Computed values

sodium metathioborate (P2$_1$/c, #14), +2.25% biaxial strain in the (001) plane | HSE06@PBE | theoretical E$_{gap}$: 3.23 eV
SrMnIn$_2$ (I4/mmm, #139) | LDA (remark: not the ground state) | theoretical E$_{gap}$: 0.00 eV
PbCdSSe (Pmm2, #25) | PBEsol | theoretical E$_{gap}$: 0.81 eV
NaLaHf2O6 (P4/mmm) | HSE06 | theoretical E$_{gap}$: 5.13 eV
Pb4SeSTe2 (P2/m) | WC | theoretical E$_{gap}$: 0.37 eV
ZrTiVN (P$\bar{6}$m2, #187), -3% biaxial strain in the (0001) plane | PBEsol | theoretical E$_{gap}$: 0.00 eV
Mo$_2$SSe$_3$ (P3m1, #156), +4.5% shear strain between [1-100] and [11-20] | GW (G0W0 from PBE) | theoretical E$_{gap}$: 1.04 eV
Ga$_3$Al$_2$P$_5$ (R3m, #160) | HSE06 | theoretical E$_{gap}$: 2.17 eV
WMoSi$_4$ (Cmme, #67), +1% biaxial strain in the (010) plane | WC | theoretical E$_{gap}$: 0.00 eV
Na5Cl4I (P4/mmm) | HSE03 | theoretical E$_{gap}$: 3.61 eV
beta-Si3N4 (P63/m), +1.2% biaxial strain in the (0001) plane | GFN1-xTB (tight binding) | theoretical E$_{gap}$: 4.57 eV; vs observed: unstrained Si3N4 (amorphous): band gap 5.0 eV (stoichiometric)
pyrite-type CdSe$_2$ | HSE06@PBE | theoretical E$_{gap}$: 1.54 eV
SnSi3CGe3 (Cm), -0.75% biaxial strain in the (001) plane | HSE06@PBE | theoretical E$_{gap}$: 0.51 eV
LuInGa2O6 (P-3m1) | HSE06 | theoretical E$_{gap}$: 3.53 eV
Ge$_2$SnSiO$_8$ (Immm, #71), -2.4% biaxial strain in the (010) plane, other dimensions held | PBE0@PBE | theoretical E$_{gap}$: 5.24 eV
AlGa$_2$P$_3$ (I$\bar{4}$m2, #119), +1% biaxial strain in the (001) plane | HSE06@PBE | theoretical E$_{gap}$: 2.15 eV